gaseous Pt(CO)2(CNMe) (name: dicarbonyl(methyl isocyanide)platinum) was studied in G0W0@ωB97X-D3(BJ)//ωB97X-D3(BJ) (remark: not checked against measurements), where its binding energy of occupied level 7, counted from the highest, with levels of like energy grouped equals 15.4 eV, its binding energy of occupied level 8, counted from the highest, with levels of like energy grouped equals 15.4 eV, its binding energy of occupied level 9, counted from the highest, with levels of like energy grouped equals 16.3 eV, its binding energy of occupied level 10, counted from the highest, with levels of like energy grouped equals 16.9 eV, its binding energy of occupied level 11, counted from the highest, with levels of like energy grouped equals 18.5 eV and its binding energy of occupied level 12, counted from the highest, with levels of like energy grouped equals 18.8 eV. An O atom (neighbours Ga at 1.87 Å (which has 4 O), Ga at 1.88 Å (3 O), Ga at 1.91 Å (4 O); 3.26 Å from the defect) at an O vacancy holding one H (charge 0; as H on metal; the missing O was bonded to 1 Ga and 2 Zn; nearest metals Zn at 1.6 Å, Ga at 1.9 Å, Zn at 1.9 Å, Ga at 3.3 Å and Ga at 3.4 Å) in gallium zinc oxide (amorphous, 1 Ga per 1 Zn) was studied in r2SCAN (remark: not checked against measurements; a learned potential made the glass; this form is never the stable one in HSE06), where its ¹⁷O isotropic hyperfine coupling constant equals -123 MHz, its principal ¹⁷O HFCC (smallest in magnitude) equals -111 MHz, its intermediate-magnitude principal value of the ¹⁷O hyperfine tensor equals -111 MHz and its ¹⁷O HFC tensor principal value of greatest magnitude equals -147 MHz. Within LDA, Sr5Ti4O13:Ba (Ruddlesden-Popper structure, 1 Ba in place of Sr per 2 f.u.) (stress-free, space group C2, the ideal Ruddlesden-Popper cell's axes a ≤ b) (remark: the same calculation in r2SCAN+rVV10 missed its lab check; functionals disagree on whether it's polar) is found to have a soft-mode frequency along the a axis of 50 cm-1, a soft-mode frequency along the b axis of 50 cm-1, a soft phonon frequency for polarization along c of 178 cm-1, a Δε_soft/ε_ion along a of 0.12, a fraction of the b-axis ionic permittivity due to the soft mode of 0.47 and a fraction of the c-axis ionic permittivity due to the soft mode of 0.14. Ca incorporated on the Mo sublattice in dimolybdenum nitride (Mo2N) [I4_1/amd] was studied in RPBE on r²SCAN geometries (remark: not checked against measurements; the host's order may not be its lowest; the perfect host can distort, which makes this less sure; may not be converged with the cell's size), where its solution energy of Ca relative to bulk Ca and bulk Mo equals -0.28 eV. The removal of one surface atom as AsBr3(g) on surface formed by adsorbing HBr on bare GaAs(110) at an areal density of 4.4 nm⁻² (surface unit cell of 1.35 nm²) was studied in r²SCAN+rVV10 (remark: not checked against measurements; an upper bound), where its removal energy of the most easily removed site found, with surface species providing any ligands equals 6.28 eV. Within PBE0-D3(BJ)/SMD//B3LYP-D4 with no outer waters, the aqueous conversion of [Ce(C4H4O6)(OH)(H2O)4]⁺ (dodecahedral, singlet, ligand bound by 1 alcohol OH and 2 carboxyl O, protonated at alcohol O and coordinated alcohol O) to [Ce(C4H4O6)(OH)(H2O)4]⁺ (pentagonal bipyramidal, singlet, ligand bound by 1 alcohol O and 1 carboxyl O, protonated at alcohol O and carboxyl O) (ligand, in any protonation state: L-tartrate) (remark: not checked against measurements) is found to have a change in standard Gibbs free energy at 25 °C of -0.2 kJ mol⁻¹. Within rev-vdW-DF2//r²SCAN+rVV10, the etch step (*Ge)2GeBr2 + H2O(g) → (*Ge)GeBr2(OH) + *GeH (H2O breaking the Ge-Ge back bond; once the site has reacted with 1 Br2) on Ge(111), with one Br on each top Ge atom (1.25 nm² cell) (remark: r2SCAN+rVV10 missed its lab check on barriers; a barrierless path may exist; a higher saddle may lie on the way; an adsorbed atom starts beneath the surface; includes the strain of a crowded layer; other bonds change too; the saddle covers only a later part of the step; the saddle covers only part of the step) is found to have a transition-state energy relative to the final state, ETS − EFS of 0.88 eV. Within LDA on r²SCAN+rVV10 geometries, a free-standing (101) film of 6 cation layers cut from tetragonal (P42/nmc) ZrO2 (indexed on a 3.6 × 3.6 × 5.2 Å cell, bare, doped with 2 Dy for Zr and 1 O vacancy per 45 Å² cell, dopants in the outermost cation layer) (remark: not checked against measurements) is found to have a ΔE_sol per Dy, C-type Dy2O3 → m-ZrO2 of -0.641 eV per Dy and an E_vac offset change vs. undoped film (dopant-side face − far face) of -0.46 eV. Within r2SCAN, Hf incorporated on the Al sublattice complexed with Si incorporated on the Al sublattice in α-alumina (lowest-energy configuration for each charge state) (remark: not checked against measurements) is found to have a lowest principal value of the elastic dipole tensor for q = -2, EF = E_VBM (positive = expansive) of 15.4 eV, a middle principal elastic dipole moment at charge -2, Fermi level at VBM (sign convention: positive expands the crystal) of 56.6 eV and a maximum eigenvalue of the elastic dipole tensor Pij for q = -2 and EF = E_VBM (positive = expansive) of 56.6 eV. Within CCSD(T)//ωB97X-D3(BJ), the gas-phase dissociative electron attachment e⁻ + S(NHMe)(NEtMe) → S(NEtMe) + NHMe⁻ (remark: not checked against measurements) is found to have a thermochemical threshold at 0 K of 1.83 eV. Within HSE06 on r²SCAN geometries, an O atom (bonded to 4 In; to 3 In without the defect; 3.82 Å from the defect) at interstitial H (charge -1; as a hydroxyl; nearest metals In at 2.5 Å, In at 2.6 Å, In at 2.8 Å, In at 2.9 Å and In at 3.3 Å) in In2O3 (amorphous) (remark: such values missed their lab check; a learned potential made the glass; it may ionize in a larger cell; metals trap two of the electrons, and in HSE06 such forms are almost never as stable as charge +1) is found to have a ¹⁷O QCC (C_Q) of 3.28 MHz. Within RPBE ΔSCF on r²SCAN+rVV10 geometries, a Si atom (bonded to 3 C and Cl) of intact adsorbed SiMe3Cl on bare Cu(100) slab (adsorbed at a surface density of 0.99 × 10¹⁴ per cm²) (remark: not checked against measurements; the hole is probably overscreened in this small cell) is found to have a work-function-corrected Si 2p3/2 BE shift (adsorbate-free surface Φ added) relative to Si bonded to 3 C and Cl in gas-phase TMSCl of -0.89 eV. Within optB86b-vdW, a bilayer of ZrSSe (Se-Zr-S from the bottom) on SnSe2 in AbC BaC stacking (site letters run upward, cations lowercase and anions uppercase, layers constrained to equal in-plane lattice constants) (remark: not checked against measurements) is found to have a potential step (top vacuum minus bottom vacuum) of -48.0 mV, an interlayer shear mode frequency in the rigid-layer approximation of 16.3 cm-1 and an out-of-plane rigid-layer mode frequency of 31.2 cm-1. Within RPBE//r²SCAN+rVV10, the etch step (*N)2(*NH)SiF + HCl(g) → (*N)(*NH)SiClF + *NH (HCl breaking the Si-N back bond (to *N)) on OH/NH-terminated β-Si3N4(0001) (6.0 OH/nm², 6.0 NH/nm²) (1.50 nm² supercell) (remark: r2SCAN+rVV10 missed its lab check on barriers; the surface is metastable, as it has a lower form) is found to have a ΔE‡ relative to the adsorbed reactants of 2.00 eV and a back-reaction barrier of 0.25 eV. interstitial H near the interfaces of ZrO2 on an interfacial SiO2 layer on Si(001) (2.7 Å into the amorphous SiO2 from interface 3, the second interface of SiO2 with ZrO2, bonded to 1 O at charge +1, bonded to 1 Si at charge -1, Fermi level at the VBM of Si, against H2 molecules) was studied in r2SCAN (remark: one site in one model; not converged with the cell's size; not checked against measurements), where its E_form(q = -1) equals 0.52 eV. Within r²SCAN+rVV10 on rescaled PBEsol geometries, the (301) facet of cobalt (Co) [Fm-3m] (non-reconstructed, misoriented from the (100) plane) (remark: not checked against measurements; a single point with large forces left, so relaxing it would change the energy) is found to have a surface formation energy of 3.2 J/m². Experiment gives Co (Fm-3m) a mean surface energy of 1.95 J/m² (solid-vapour, near melting point).